First-principles data

CaGaH5 (P21), biaxial ε∥ = +2%, (001) plane; BLYP+D3(BJ); strain energy per atom 2.126 meV per atom; average in-plane stress (σxx + σyy)/2 (tensile > 0) 1.622 GPa
In2MgSe4 (I-42m), (110)-plane biaxial strain: +1.6%, cell clamped out of plane; DFT-r2SCAN; strain energy per atom 3.445 meV per atom; average in-plane stress (σxx + σyy)/2 (tensile > 0) 1.163 GPa
F6LiV (C2/m), under uniaxial strain of +2.4% in the [001] direction; PET-OMAD-S (machine-learned potential); strain energy per atom 0.558 meV per atom; σ (uniaxial, tension positive) 0.585 GPa
wurtzite GaP, biaxial ε∥ = +1%, (11-20) plane; PET-OMAD-S (machine-learned potential); strain energy per atom 2.094 meV per atom; average in-plane stress (σxx + σyy)/2 (tensile > 0) 1.626 GPa
PtS (P42/m), -0.75% biaxial strain in the (001) plane; DFT (LDA); strain energy per atom 1.530 meV per atom; average in-plane stress (σxx + σyy)/2 (tensile > 0) -1.996 GPa
kesterite-type Cu2Se4SnZn, biaxial ε∥ = +2%, (001) plane; DFT-r2SCAN; strain energy per atom 4.107 meV per atom; average in-plane stress (σxx + σyy)/2 (tensile > 0) 1.389 GPa
CdSe (R3m), under uniaxial strain of -2% in the [1-100] direction; DFT-PBEsol; strain energy per atom 1.487 meV per atom; σ (uniaxial, tension positive) -0.825 GPa
beta-Sn (I41/amd), -0.8% biaxial strain in the (100) plane; MACE-MPA-0 (machine-learned potential); strain energy per atom 0.812 meV per atom; average in-plane stress (σxx + σyy)/2 (tensile > 0) -0.588 GPa
Hg3S5Se3Zn5 (P3m1), biaxial ε∥ = +1.2%, (0001) plane; DFT-PBEsol; strain energy per atom 2.093 meV per atom; average in-plane stress (σxx + σyy)/2 (tensile > 0) 1.228 GPa
CSi (P3m1), under uniaxial strain of +3% in the [11-20] direction; non-SCC DFTB (tight binding); strain energy per atom 11.70 meV per atom; σ (uniaxial, tension positive) 11.11 GPa
Si7Sn (R3), (0001)-plane biaxial strain: +4.5%, cell clamped out of plane; GFN1-xTB (tight binding); strain energy per atom 41.44 meV per atom; average in-plane stress (σxx + σyy)/2 (tensile > 0) 6.114 GPa
beta-PbO2 (P42/mnm), -1.5% uniaxial strain along [100]; DFT-PBEsol; strain energy per atom 0.523 meV per atom; σ (uniaxial, tension positive) -0.806 GPa
Al2InN4Sc (P2/m), biaxial ε∥ = +2%, (001) plane; MACE-MPA-0 (machine-learned potential); strain energy per atom 12.30 meV per atom; average in-plane stress (σxx + σyy)/2 (tensile > 0) 9.173 GPa
Cd3HgSTe3 (P3m1), under uniaxial strain of -1.5% in the [11-20] direction; DFT (LDA); strain energy per atom 0.828 meV per atom; σ (uniaxial, tension positive) -0.589 GPa
Hf2N2Ti (R-3m), under +2.25% shear between [0001] and [1-100]; DFT-HSE06; strain energy per atom 2.846 meV per atom; σ_shear 3.079 GPa
2H-CuO2Y (P63/mmc), biaxial ε∥ = +0.8%, (10-10) plane; DFT-PBEsol; strain energy per atom 1.420 meV per atom; average in-plane stress (σxx + σyy)/2 (tensile > 0) 2.049 GPa